Relaxed structures from a DFT study of Si2Cl6 adsorbed on Si-terminated C54-TiSi2(111) precovered with 3.3 (Cp) per nm²

They can include metastable forms and reference structures, such as a clean host or a free molecule. Learned potentials proposed many of the starting structures, and made any amorphous part.

A slab (C30Cl6H30Si66Ti32), relaxed in rev-vdW-DF2 with the first 40 atoms held:
164
Lattice="13.9682 0 0 -5.9337 13.0041 0 0 0 27.5" pbc="T T F"
Si 10.981 0.555 6
Si 1.509 2.181 6
Si 6.006 3.806 6
Si 10.502 5.432 6
Si 1.03 7.057 6
Si 5.526 8.683 6
Si -3.946 10.308 6
Si 0.551 11.934 6
Si 8.08 1.548 6.934
Si -1.392 3.174 6.934
Si 3.104 4.799 6.934
Si 7.601 6.425 6.934
Si -1.871 8.05 6.934
Si 2.625 9.676 6.934
Si 7.122 11.301 6.934
Si -2.35 12.927 6.934
Ti 13.449 0.798 7.256
Ti 3.977 2.423 7.256
Ti 8.473 4.049 7.256
Ti -0.999 5.674 7.256
Ti 3.498 7.3 7.256
Ti 7.994 8.925 7.256
Ti -1.478 10.551 7.256
Ti 3.019 12.176 7.256
Ti 6.051 0.165 8.19
Ti 10.548 1.791 8.19
Ti 1.076 3.416 8.19
Ti 5.572 5.042 8.19
Ti 10.068 6.667 8.19
Ti 0.597 8.293 8.19
Ti 5.093 9.918 8.19
Ti -4.379 11.544 8.19
Si 1.948 1.04 8.512
Si 6.445 2.666 8.512
Si 10.941 4.291 8.512
Si 1.469 5.917 8.512
Si 5.965 7.542 8.512
Si -3.506 9.168 8.512
Si 0.99 10.793 8.512
Si 5.486 12.419 8.512
Si 3.519 3.705 9.447
Si -1.927 11.826 9.447
Si 8.485 0.459 9.45
Si 12.961 2.103 9.452
Si 8.008 5.34 9.452
Si -1.451 6.959 9.458
Si 3.058 8.57 9.452
Si 7.535 10.219 9.466
Si 4.339 1.274 9.716
Si 8.836 2.934 9.739
Si 3.869 6.163 9.713
Si 8.365 7.794 9.728
Si -1.11 9.426 9.726
Si 3.378 11.032 9.716
Si -0.624 4.557 9.767
Si 7.869 12.69 9.763
Si 1.45 2.306 10.546
Si 5.93 3.94 10.543
Si 0.975 7.163 10.538
Si 10.914 0.671 10.552
Si 10.459 5.543 10.578
Si 5.455 8.798 10.58
Si -4 10.405 10.55
Si 0.464 12.046 10.586
Ti 6.806 1.537 11.125
Ti 1.86 4.779 11.141
Ti -3.123 8.014 11.13
Ti 1.379 9.66 11.146
Ti -3.604 12.899 11.136
Ti 11.324 3.152 11.218
Ti 6.348 6.412 11.169
Ti 5.85 11.284 11.173
Ti 3.915 2.485 11.894
Ti 3.479 7.374 11.877
Ti 7.887 8.982 11.907
Ti -1.564 10.651 11.908
Ti 2.882 12.215 11.879
Ti 13.383 0.871 12.043
Ti 8.386 4.086 12.01
Ti -1.073 5.777 12.004
Si 4.839 0.102 12.243
Si 9.266 1.705 12.179
Si -0.167 3.419 12.239
Si 4.326 5.01 12.226
Si 8.834 6.623 12.223
Si -0.696 8.328 12.183
Si 3.857 9.857 12.243
Si 8.259 11.501 12.202
Si 1.642 1.91 12.909
Si 1.202 7.018 12.882
Si -3.862 10.091 12.906
Si 11.005 0.238 12.987
Si 6.062 3.45 12.961
Si 10.605 5.126 13.05
Si 5.645 8.376 13.117
Si 0.672 11.575 13.126
H 4.003 2.441 13.95
C 2.948 2.282 14.353
H -1.723 7.17 14.355
H 7.961 4.989 14.645
H 13.139 1.797 14.672
H 9.675 2.898 14.707
C 7.718 3.929 14.707
C -1.784 6.134 14.678
C 12.815 0.763 14.772
C 8.6 2.845 14.823
H 3.171 0.09 14.92
H 2.446 4.437 14.856
H 0.333 5.528 14.942
H -5.198 12.625 14.906
C 11.421 0.356 14.999
C 6.362 3.417 14.977
C 7.685 12.639 14.954
C -0.725 5.312 15.072
C 10.924 5.471 15.077
C 5.543 8.252 15.101
C 0.571 11.212 15.105
C 2.882 1.091 15.238
C 7.86 1.687 15.211
C 2.49 3.404 15.2
H 8.287 0.694 15.347
C 6.525 2.027 15.334
H 3.36 7.646 15.308
H 5.443 9.329 15.31
H 2.584 10.168 15.312
H -1.693 11.23 15.342
C 6.853 11.542 15.336
H 10.676 1.054 15.392
H 5.565 4.048 15.379
H 10.048 6.058 15.377
C 1.5 10.109 15.41
C -0.765 10.666 15.405
C 5.543 11.975 15.409
H 7.21 10.532 15.52
H 0.807 12.203 15.519
H 5.703 1.365 15.604
C 4.399 7.432 15.556
H 7.752 7.957 15.583
C 6.729 7.599 15.699
H 4.67 11.379 15.676
C -1.256 4.188 15.775
C 11.337 4.297 15.82
C 0.77 9.007 15.775
C -0.631 9.352 15.774
H 1.17 8.028 16.038
H -1.443 8.674 16.034
H -0.66 3.391 16.216
H 10.664 3.625 16.346
C 4.874 6.39 16.302
Cl -4.159 9.846 16.342
C 2.156 2.908 16.432
C 6.318 6.497 16.393
C 2.394 1.482 16.455
H 4.273 5.605 16.762
H 6.961 5.803 16.936
H 2.199 0.826 17.303
H 1.765 3.489 17.268
Si 9.666 9.413 18.35
Cl 6.049 9.609 18.522
Cl 9.582 7.376 18.567
Cl 7.829 12.434 18.812
Cl -2.642 10.145 19.297
Si 7.763 10.435 19.264
Cl 7.813 10.188 21.297

A slab (C30Cl6H30Si66Ti32), relaxed in rev-vdW-DF2 with the first 40 atoms held:
164
Lattice="13.9682 0 0 -5.9337 13.0041 0 0 0 27.5" pbc="T T F"
Si 10.981 0.555 6
Si 1.509 2.181 6
Si 6.006 3.806 6
Si 10.502 5.432 6
Si 1.03 7.057 6
Si 5.526 8.683 6
Si -3.946 10.308 6
Si 0.551 11.934 6
Si 8.08 1.548 6.934
Si -1.392 3.174 6.934
Si 3.104 4.799 6.934
Si 7.601 6.425 6.934
Si -1.871 8.05 6.934
Si 2.625 9.676 6.934
Si 7.122 11.301 6.934
Si -2.35 12.927 6.934
Ti 13.449 0.798 7.256
Ti 3.977 2.423 7.256
Ti 8.473 4.049 7.256
Ti -0.999 5.674 7.256
Ti 3.498 7.3 7.256
Ti 7.994 8.925 7.256
Ti -1.478 10.551 7.256
Ti 3.019 12.176 7.256
Ti 6.051 0.165 8.19
Ti 10.548 1.791 8.19
Ti 1.076 3.416 8.19
Ti 5.572 5.042 8.19
Ti 10.068 6.667 8.19
Ti 0.597 8.293 8.19
Ti 5.093 9.918 8.19
Ti -4.379 11.544 8.19
Si 1.948 1.04 8.512
Si 6.445 2.666 8.512
Si 10.941 4.291 8.512
Si 1.469 5.917 8.512
Si 5.965 7.542 8.512
Si -3.506 9.168 8.512
Si 0.99 10.793 8.512
Si 5.486 12.419 8.512
Si 12.965 2.102 9.443
Si 3.52 3.711 9.445
Si -1.925 11.845 9.445
Si 8.488 0.453 9.451
Si 8.008 5.333 9.452
Si -1.453 6.969 9.455
Si 3.052 8.574 9.454
Si 7.538 10.211 9.461
Si 4.342 1.284 9.715
Si 8.838 2.927 9.736
Si 3.869 6.166 9.712
Si 8.362 7.789 9.723
Si -1.11 9.446 9.742
Si 3.383 11.032 9.714
Si -0.627 4.56 9.762
Si 7.869 12.691 9.764
Si 1.452 2.308 10.541
Si 5.928 3.94 10.54
Si 0.974 7.164 10.534
Si -3.98 10.423 10.525
Si 10.932 0.665 10.57
Si 10.464 5.549 10.582
Si 5.452 8.783 10.58
Si 0.477 12.046 10.578
Ti 6.815 1.536 11.129
Ti 1.859 4.781 11.144
Ti -3.136 8.023 11.11
Ti -3.612 12.906 11.145
Ti 11.325 3.151 11.184
Ti 6.36 6.407 11.175
Ti 1.378 9.659 11.171
Ti 5.849 11.268 11.158
Ti 3.92 2.504 11.892
Ti 3.471 7.383 11.869
Ti 7.866 8.96 11.899
Ti 2.885 12.208 11.877
Ti 8.4 4.067 12.006
Ti -1.075 5.77 12.004
Ti -1.566 10.653 12.002
Ti 13.373 0.867 12.054
Si 4.823 0.134 12.196
Si 9.31 1.684 12.179
Si -0.177 3.416 12.224
Si 4.328 5.027 12.226
Si 8.87 6.602 12.235
Si -0.711 8.307 12.159
Si 3.856 9.861 12.235
Si 8.235 11.499 12.191
Si 1.644 1.945 12.908
Si 1.2 7.017 12.879
Si -3.927 10.065 12.856
Si 11.004 0.122 13.004
Si 6.071 3.473 12.964
Si 10.626 5.02 13.04
Si 5.628 8.393 13.143
Si 0.68 11.648 13.098
H 4.003 2.471 13.94
H -1.75 7.031 14.348
C 2.942 2.371 14.354
H 12.934 1.856 14.574
H -2.076 11.484 14.598
C 12.759 0.791 14.703
C 7.804 3.868 14.749
H 2.491 4.568 14.691
H 8.132 4.902 14.651
C -1.756 5.992 14.664
H 9.683 2.711 14.761
C -1.226 10.848 14.836
H -5.111 12.928 14.84
C 8.607 2.732 14.884
H 0.394 5.506 14.91
C 7.782 12.795 14.908
C 11.438 0.205 14.998
C 6.412 3.453 14.989
C -0.65 5.228 15.04
H -2.175 8.878 15.039
H 3.164 0.236 15.118
C 2.529 3.567 15.119
C 10.993 5.249 15.057
C -1.28 9.491 15.116
C 0.148 11.311 15.069
C 5.57 8.282 15.158
C 2.886 1.263 15.341
C 7.786 1.627 15.259
H 8.142 0.606 15.4
H 10.628 0.806 15.423
C 6.476 2.058 15.358
H 5.653 4.132 15.381
H 10.104 5.78 15.41
H 6.691 6.332 15.443
H 3.704 9.552 15.367
C 7.122 11.616 15.373
C 5.752 6.871 15.539
C 4.183 8.592 15.543
H 6.358 8.986 15.451
C 5.768 11.864 15.46
H 0.328 12.303 15.498
H 5.604 1.46 15.623
C 0.006 9.064 15.583
C 0.852 10.152 15.591
H 7.628 10.68 15.604
C -1.11 4.063 15.726
C 11.48 4.083 15.768
Cl 9.161 8.284 15.778
H 5.004 11.163 15.788
H 0.258 8.046 15.876
H 1.889 10.157 15.915
C 4.566 6.391 16.029
C 3.589 7.454 16.018
H -0.464 3.299 16.154
H 10.852 3.359 16.281
H 2.548 7.354 16.327
C 2.233 3.187 16.399
H 4.369 5.38 16.386
C 2.447 1.763 16.535
H 1.883 3.845 17.195
H 2.275 1.186 17.443
Si 9.703 8.345 17.773
Cl -2.479 7.376 18.011
Cl 7.867 5.348 18.223
Cl -4.089 10.309 18.328
Cl 6.273 8.26 18.783
Si 8.033 7.246 18.986
Cl 8.557 7.142 20.963

A slab (C30Cl6H30Si66Ti32), relaxed in rev-vdW-DF2 with the first 40 atoms held:
164
Lattice="13.9682 0 0 -5.9337 13.0041 0 0 0 27.5" pbc="T T F"
Si 10.981 0.555 6
Si 1.509 2.181 6
Si 6.006 3.806 6
Si 10.502 5.432 6
Si 1.03 7.057 6
Si 5.526 8.683 6
Si -3.946 10.308 6
Si 0.551 11.934 6
Si 8.08 1.548 6.934
Si -1.392 3.174 6.934
Si 3.104 4.799 6.934
Si 7.601 6.425 6.934
Si -1.871 8.05 6.934
Si 2.625 9.676 6.934
Si 7.122 11.301 6.934
Si -2.35 12.927 6.934
Ti 13.449 0.798 7.256
Ti 3.977 2.423 7.256
Ti 8.473 4.049 7.256
Ti -0.999 5.674 7.256
Ti 3.498 7.3 7.256
Ti 7.994 8.925 7.256
Ti -1.478 10.551 7.256
Ti 3.019 12.176 7.256
Ti 6.051 0.165 8.19
Ti 10.548 1.791 8.19
Ti 1.076 3.416 8.19
Ti 5.572 5.042 8.19
Ti 10.068 6.667 8.19
Ti 0.597 8.293 8.19
Ti 5.093 9.918 8.19
Ti -4.379 11.544 8.19
Si 1.948 1.04 8.512
Si 6.445 2.666 8.512
Si 10.941 4.291 8.512
Si 1.469 5.917 8.512
Si 5.965 7.542 8.512
Si -3.506 9.168 8.512
Si 0.99 10.793 8.512
Si 5.486 12.419 8.512
Si 8.485 0.46 9.45
Si 3.52 3.708 9.446
Si -1.925 11.829 9.445
Si 12.963 2.101 9.451
Si 8.009 5.339 9.454
Si -1.45 6.96 9.458
Si 3.059 8.573 9.453
Si 7.537 10.217 9.466
Si 4.339 1.276 9.716
Si 8.838 2.933 9.741
Si 3.871 6.166 9.715
Si 8.367 7.793 9.731
Si -1.111 9.429 9.726
Si 3.38 11.034 9.715
Si -0.625 4.557 9.764
Si 7.87 12.689 9.764
Si 1.454 2.307 10.546
Si 5.931 3.94 10.543
Si 0.977 7.167 10.531
Si -3.998 10.408 10.544
Si 10.916 0.67 10.556
Si 10.459 5.545 10.581
Si 5.459 8.796 10.581
Si 0.466 12.048 10.581
Ti 6.81 1.537 11.132
Ti 1.86 4.781 11.14
Ti -3.123 8.017 11.127
Ti -3.604 12.899 11.136
Ti 11.326 3.152 11.212
Ti 6.353 6.411 11.176
Ti 1.38 9.664 11.151
Ti 5.853 11.281 11.171
Ti 3.915 2.488 11.894
Ti 3.483 7.377 11.883
Ti 7.89 8.978 11.911
Ti -1.559 10.655 11.911
Ti 2.886 12.217 11.876
Ti 13.383 0.87 12.044
Ti 8.389 4.084 12.01
Ti -1.073 5.774 12.002
Si 4.832 0.108 12.236
Si 9.276 1.704 12.184
Si -0.164 3.416 12.233
Si 4.326 5.012 12.225
Si 8.848 6.619 12.233
Si -0.701 8.326 12.179
Si 3.86 9.861 12.241
Si 8.257 11.501 12.205
Si 1.645 1.905 12.91
Si 1.196 7.019 12.87
Si -3.862 10.098 12.895
Si 11.009 0.218 12.991
Si 6.061 3.458 12.963
Si 10.613 5.095 13.049
Si 5.652 8.392 13.125
Si 0.676 11.603 13.116
H 4.008 2.437 13.943
C 2.953 2.282 14.35
H -1.741 7.14 14.353
H 13.153 1.775 14.643
H 9.66 2.923 14.733
C 7.7 3.95 14.73
H 7.94 5.011 14.665
C -1.773 6.099 14.667
C 12.831 0.743 14.771
C 8.584 2.869 14.849
H 2.451 4.44 14.831
H 3.188 0.097 14.942
H 0.363 5.545 14.902
H -5.181 12.611 14.944
C 11.435 0.341 14.998
C 6.344 3.432 14.985
C -0.688 5.297 15.034
C 7.701 12.628 14.998
C 10.957 5.399 15.073
H 3.238 7.767 15.144
C 5.454 8.266 15.104
C 0.53 11.262 15.101
C 2.898 1.101 15.249
C 7.846 1.707 15.227
C 2.502 3.412 15.188
H -1.743 11.185 15.224
C 6.509 2.042 15.341
H 5.396 9.345 15.314
C -0.795 10.661 15.327
H 8.275 0.715 15.363
H 10.692 1.049 15.377
H 5.538 4.058 15.377
H 10.075 5.96 15.401
C 1.488 10.197 15.443
H 2.571 10.304 15.404
C 6.871 11.542 15.412
C 4.243 7.496 15.459
C 5.558 11.974 15.453
H 0.711 12.267 15.506
H 5.685 1.379 15.605
H 7.229 10.54 15.639
C -1.182 4.148 15.724
H 7.604 7.856 15.735
C -0.623 9.346 15.684
H 4.685 11.385 15.732
C 11.411 4.221 15.789
C 6.56 7.548 15.771
C 0.787 9.061 15.759
H -1.416 8.632 15.891
H 1.214 8.096 16.034
H -0.56 3.361 16.145
C 4.613 6.418 16.215
Cl -4.121 9.397 16.19
H 10.763 3.525 16.316
C 2.183 2.931 16.43
C 6.048 6.456 16.414
C 2.422 1.505 16.467
H 3.947 5.65 16.611
H 6.618 5.722 16.983
H 2.238 0.86 17.325
H 1.799 3.521 17.263
Cl -1.557 6.932 18.341
Si -4.115 9.455 18.251
Cl 9.222 5.94 18.422
Cl 7.959 9.861 18.908
Cl -2.827 10.925 18.859
Si 10.547 7.37 19.06
Cl 10.579 7.405 21.107

A slab (C30Cl6H30Si66Ti32), relaxed in rev-vdW-DF2 with the first 40 atoms held:
164
Lattice="13.9682 0 0 -5.9337 13.0041 0 0 0 27.5" pbc="T T F"
Si 10.981 0.555 6
Si 1.509 2.181 6
Si 6.006 3.806 6
Si 10.502 5.432 6
Si 1.03 7.057 6
Si 5.526 8.683 6
Si -3.946 10.308 6
Si 0.551 11.934 6
Si 8.08 1.548 6.934
Si -1.392 3.174 6.934
Si 3.104 4.799 6.934
Si 7.601 6.425 6.934
Si -1.871 8.05 6.934
Si 2.625 9.676 6.934
Si 7.122 11.301 6.934
Si -2.35 12.927 6.934
Ti 13.449 0.798 7.256
Ti 3.977 2.423 7.256
Ti 8.473 4.049 7.256
Ti -0.999 5.674 7.256
Ti 3.498 7.3 7.256
Ti 7.994 8.925 7.256
Ti -1.478 10.551 7.256
Ti 3.019 12.176 7.256
Ti 6.051 0.165 8.19
Ti 10.548 1.791 8.19
Ti 1.076 3.416 8.19
Ti 5.572 5.042 8.19
Ti 10.068 6.667 8.19
Ti 0.597 8.293 8.19
Ti 5.093 9.918 8.19
Ti -4.379 11.544 8.19
Si 1.948 1.04 8.512
Si 6.445 2.666 8.512
Si 10.941 4.291 8.512
Si 1.469 5.917 8.512
Si 5.965 7.542 8.512
Si -3.506 9.168 8.512
Si 0.99 10.793 8.512
Si 5.486 12.419 8.512
Si 3.519 3.707 9.446
Si -1.927 11.83 9.446
Si 8.486 0.459 9.45
Si 12.962 2.102 9.45
Si 8.007 5.34 9.453
Si -1.45 6.961 9.457
Si 3.059 8.572 9.452
Si 7.536 10.217 9.466
Si 4.339 1.276 9.716
Si 8.836 2.933 9.739
Si 3.87 6.164 9.714
Si 8.365 7.794 9.729
Si -1.112 9.431 9.727
Si 3.38 11.032 9.715
Si -0.625 4.556 9.764
Si 7.869 12.689 9.761
Si 1.452 2.305 10.545
Si 5.929 3.94 10.542
Si 0.985 7.165 10.537
Si -3.993 10.405 10.55
Si 10.916 0.67 10.554
Si 10.458 5.54 10.576
Si 5.455 8.796 10.582
Si 0.467 12.047 10.579
Ti 6.808 1.536 11.129
Ti 1.86 4.778 11.14
Ti -3.123 8.01 11.131
Ti 1.38 9.663 11.15
Ti -3.605 12.899 11.136
Ti 11.325 3.151 11.215
Ti 6.348 6.41 11.173
Ti 5.85 11.282 11.171
Ti 3.917 2.487 11.893
Ti 3.479 7.375 11.88
Ti 7.882 8.977 11.912
Ti -1.56 10.648 11.926
Ti 2.893 12.217 11.874
Ti 13.386 0.868 12.041
Ti 8.389 4.083 12.01
Ti -1.074 5.769 12.003
Si 4.832 0.107 12.234
Si 9.272 1.705 12.181
Si -0.165 3.413 12.236
Si 4.325 5.01 12.225
Si 8.834 6.619 12.221
Si -0.692 8.318 12.162
Si 3.856 9.858 12.245
Si 8.259 11.498 12.198
Si 1.647 1.907 12.909
Si 1.198 7.001 12.881
Si -3.873 10.076 12.903
Si 11.011 0.232 12.989
Si 6.064 3.459 12.962
Si 10.606 5.122 13.045
Si 5.645 8.386 13.129
Si 0.685 11.607 13.103
H 4.011 2.424 13.952
H -1.631 7.097 14.3
C 2.953 2.284 14.354
H -0.786 1.763 14.666
H 9.674 2.874 14.725
C 7.726 3.923 14.722
H 7.981 4.981 14.664
C -1.739 6.074 14.651
C 12.844 0.735 14.779
C 8.597 2.83 14.837
H 2.469 4.448 14.822
H 0.349 5.374 14.919
H -5.186 12.573 14.933
H 3.153 0.098 14.955
C 11.442 0.35 14.997
C 6.364 3.423 14.98
C 7.697 12.605 14.984
C -0.716 5.216 15.067
C 10.942 5.484 15.073
C 5.465 8.258 15.114
H -1.778 11.174 15.116
C 0.496 11.25 15.083
C 7.844 1.678 15.215
C 2.496 3.42 15.18
H 3.288 7.607 15.19
C -0.836 10.643 15.238
H 8.26 0.68 15.348
C 2.865 1.105 15.253
C 6.512 2.031 15.334
H 10.091 6.117 15.35
H 5.33 9.333 15.313
H 10.708 1.061 15.385
H 5.571 4.061 15.38
C 1.439 10.183 15.449
C 6.85 11.523 15.374
C 5.544 11.972 15.425
C 4.316 7.408 15.491
H 2.523 10.289 15.459
H 0.655 12.252 15.502
H 5.68 1.377 15.596
C -0.679 9.323 15.584
H 7.192 10.511 15.579
H 7.647 8.006 15.726
C 0.728 9.039 15.715
H 4.661 11.391 15.688
C -1.297 4.138 15.8
C 11.301 4.313 15.845
C 6.627 7.627 15.775
H -1.482 8.61 15.759
H 1.146 8.071 15.991
C 4.77 6.365 16.25
H -0.739 3.326 16.263
C 2.137 2.943 16.413
H 10.597 3.69 16.392
C 6.202 6.504 16.428
Cl -4.102 9.729 16.387
C 2.36 1.516 16.457
H 4.161 5.56 16.663
H 6.831 5.816 16.994
H 1.736 3.538 17.234
H 2.144 0.874 17.31
Si -4.296 10.01 18.419
Cl -1.312 12.001 18.499
Cl 8.485 11.647 18.751
Cl -1.029 8.704 19.1
Cl 8.808 8.346 19.237
Si -2.187 10.367 19.37
Cl -2.426 10.714 21.375
